Calculated properties

* Hg2Ta2O7 in Fd-3m: MACE-MPA-0 (machine-learned potential) min. optical phonon freq. at Γ (imag. as negative) 30.37 1/cm
* GaN4ScY2 in R-3m, with the lattice vectors of Y2ScInN4: PBE0 calculated minimum direct energy gap 3.214 eV